Computed values

cubic magnesium oxide in Fm-3m, defect pair of a B atom occupying a Mg lattice site and an interstitial H atom, charge +1, spin 1/2, about Cs symmetry, nucleus: Mg with 6 O at 2.07 to 2.12 Å, 4.69 Å from the atom with the most spin by DD-PBE0 on HSE06 geometries (remark: this charge is never the stable one; the isotropic part lacks core polarization) → ²⁵Mg isotropic hyperfine coupling constant -5.97 MHz, b(²⁵Mg) = (A∥ − a)/2 -0.60 MHz